Simulation summary

rev-vdW-DF2 run on decomposition of adsorbed RhCl(PF₃)₂ to adsorbed RhCl(PF₃) and adsorbed PF₃ on Rh(111) with 5.1 preadsorbed H atoms per nm², lateral cell area: 1.57 nm² finished: Rh-P distance in the transition state (breaking bond) = 3.16 Å, magnitude of the transition state's imaginary frequency (rigid slab) = 89 cm-1, net Bader charge on the adsorbate in the transition state = -0.21 e, zero-point correction to the forward barrier = -0.01 eV